Simulation summary

With HSE, we obtain for cubic ordered Al$_{0.25}$In$_{0.75}$N (space group P$\bar{4}$3m, cubic) (at the lattice parameters of ScIn$_{3}$N$_{4}$) a lowest q = 0 optical phonon frequency ν$_{opt}$ (minus sign if imaginary) of 126.6 1/cm.
Calculations on tetragonal Mg$_{4}$CuGa (space group I422, tetragonal) ((100) in-plane biaxial strain of +3%) with PET-MAD-S 1.6 (machine-learned potential) yield a lowest q = 0 optical phonon frequency ν$_{opt}$ (minus sign if imaginary) of 103.4 1/cm.
With r²SCAN, we obtain for tetragonal KLi$_{2}$VO$_{4}$ (space group I$\bar{4}$2m, tetragonal) a lowest q = 0 optical phonon frequency ν$_{opt}$ (minus sign if imaginary) of 158.4 1/cm.
Calculations on tetragonal KCuO (space group I4/mmm, tetragonal) (+3% biaxial (001) strain at constant perpendicular cell length) with GGA-PBEsol yield a lowest q = 0 optical phonon frequency ν$_{opt}$ (minus sign if imaginary) of 63.72 1/cm.
Calculations on hexagonal MgLuZn (space group P$\bar{6}$2m, hexagonal) with GGA-PBEsol yield a lowest q = 0 optical phonon frequency ν$_{opt}$ (minus sign if imaginary) of 73.82 1/cm.
With HSE06+D3, we obtain for trigonal Ca$_{2}$Al$_{2}$Se$_{5}$ (space group P$\bar{3}$m1, trigonal) a lowest q = 0 optical phonon frequency ν$_{opt}$ (minus sign if imaginary) of 35.20 1/cm.
With r²SCAN, we obtain for trigonal CrCdAlF$_{6}$ (space group P312, trigonal) (at the lattice parameters of CrCdInF$_{6}$) a lowest q = 0 optical phonon frequency ν$_{opt}$ (minus sign if imaginary) of -95.22 1/cm.
With GGA-PBEsol, we obtain for tetragonal MgLa$_{2}$GaN (space group P4/mmm, tetragonal) a lowest q = 0 optical phonon frequency ν$_{opt}$ (minus sign if imaginary) of 47.59 1/cm.
With GGA-PBEsol, we obtain for LiAgIn2 (space group Fm-3m) a lowest q = 0 optical phonon frequency ν$_{opt}$ (minus sign if imaginary) of 101.0 1/cm.
Calculations on hexagonal yttrium fluorosulfide (space group P6$_{3}$mc, hexagonal) with r²SCAN yield a lowest q = 0 optical phonon frequency ν$_{opt}$ (minus sign if imaginary) of 63.08 1/cm, an average ε$_{∞}$ of 4.211, a long-wavelength index of refraction (isotropic average) of 2.052 and a refractive index difference n$_{e}$ − n$_{o}$ of 0.067.
Calculations on zinc blende gallium nitride (uniaxial strain ∥ [111]: +1.5%) with r²SCAN yield a lowest q = 0 optical phonon frequency ν$_{opt}$ (minus sign if imaginary) of 530.4 1/cm, an average lattice thermal conductivity at 300 K of 205.7 W/mK, a κ$_{lat}$ ⊥ c at 300 K of 208.3 W/mK, a lattice contribution to the c-axis thermal conductivity at 300 K of 200.3 W/mK and a κ$_{l}$,avg (300 K, no isotope scattering) of 291.9 W/mK. Experimentally, GaN (P63mc) has a thermal conductivity of 2 W/(cm K) (single crystal, 1e+18 carriers per cm³, in the basal plane, 298 K, n-type, laser flash) and a thermal conductivity of 2 W/(cm K) (single crystal, 1e+18 carriers per cm³, along c, 298 K, n-type, laser flash). Experimentally, unstrained GaN (wurtzite, P63mc) has a thermal conductivity of 2.3 W/(cm K), or 230 W/(m K) (298 K).
With SevenNet-0 (machine-learned potential), we obtain for orthorhombic MnPt$_{5}$ (space group Cmmm, orthorhombic) a lowest q = 0 optical phonon frequency ν$_{opt}$ (minus sign if imaginary) of 48.66 1/cm.
Calculations on tetragonal TbZnSn$_{2}$ (space group P4/nmm, tetragonal) with r²SCAN yield a lowest q = 0 optical phonon frequency ν$_{opt}$ (minus sign if imaginary) of 51.15 1/cm.
With SevenNet-l3i5 (machine-learned potential), we obtain for monoclinic MgHgZnCdTe$_{4}$ (space group Cm, monoclinic) (-3% biaxial (010) strain at constant perpendicular cell length) a lowest q = 0 optical phonon frequency ν$_{opt}$ (minus sign if imaginary) of 15.74 1/cm.
Calculations on trigonal Hf$_{2}$TiS$_{6}$ (space group P$\bar{3}$m1, trigonal) with HSE06+D3 yield a lowest q = 0 optical phonon frequency ν$_{opt}$ (minus sign if imaginary) of 12.94 1/cm.
Calculations on orthorhombic InGa$_{5}$As$_{6}$ (space group Pmm2, orthorhombic) with GGA-PBEsol yield a lowest q = 0 optical phonon frequency ν$_{opt}$ (minus sign if imaginary) of 46.97 1/cm, an average lattice thermal conductivity at 300 K of 18.53 W/mK and a κ$_{l}$,avg (300 K, no isotope scattering) of 18.68 W/mK.